{"compound": "Al8CaFe4", "space_group": "I4/mmm", "method": "r2SCAN, by a search for non-collinear orders", "net magnetisation with non-collinear spins allowed [μB per formula unit]": 7.74}
{"compound": "β-MnO2", "space_group": "P42/mnm", "method": "r2SCAN+U, by a search for non-collinear orders", "net magnetisation with non-collinear spins allowed [μB per formula unit]": 0.00}
{"compound": "antiperovskite Mn3NSn", "space_group": "Pm-3m", "method": "r2SCAN, by a search for non-collinear orders", "net magnetisation with non-collinear spins allowed [μB per formula unit]": 0.00}
{"compound": "I4Mn3Te", "space_group": "R3m", "method": "r2SCAN+U+rVV10, by a search for non-collinear orders", "net magnetisation with non-collinear spins allowed [μB per formula unit]": 0.00}
{"compound": "ThMn2", "space_group": "Fd-3m", "method": "r2SCAN, by a search for non-collinear orders", "net magnetisation with non-collinear spins allowed [μB per formula unit]": 0.00}
{"compound": "Ca3Mn2S7Tl4", "space_group": "P3m1", "method": "r2SCAN, by a search for non-collinear orders", "net magnetisation with non-collinear spins allowed [μB per formula unit]": 0.00}
{"compound": "CdFeInS4", "space_group": "P3m1", "method": "r2SCAN, by a search for non-collinear orders", "net magnetisation with non-collinear spins allowed [μB per formula unit]": 0.00}
{"compound": "LuMn4Al8", "space_group": "I4/mmm", "method": "r2SCAN, by a search for non-collinear orders", "net magnetisation with non-collinear spins allowed [μB per formula unit]": 0.00}
{"compound": "F3MnNa", "space_group": "R3m", "method": "r2SCAN+U, by a search for non-collinear orders", "net magnetisation with non-collinear spins allowed [μB per formula unit]": 0.00}
{"compound": "CdMn3S4", "space_group": "P-43m", "method": "r2SCAN, by a search for non-collinear orders", "net magnetisation with non-collinear spins allowed [μB per formula unit]": 0.00}
{"compound": "CdCoS2", "space_group": "P3m1", "method": "r2SCAN, by a search for non-collinear orders", "net magnetisation with non-collinear spins allowed [μB per formula unit]": 0.00}
{"compound": "FeO4Os", "space_group": "P2/c", "method": "r2SCAN, by a search for non-collinear orders", "net magnetisation with non-collinear spins allowed [μB per formula unit]": 2.00}